Simulation summary

We ran r²SCAN on tetragonal AgCdSc2 (P4/mmm, No. 123) (remark: without LO-TO splitting) and found that its top optical phonon is 209 cm⁻¹.
When hexagonal InO2Ti4Zn (P-6m2, No. 187) ((10-10) biaxial strain, ε = -1.2%) is calculated with r²SCAN (remark: without LO-TO splitting), the top optical phonon is 491 cm⁻¹.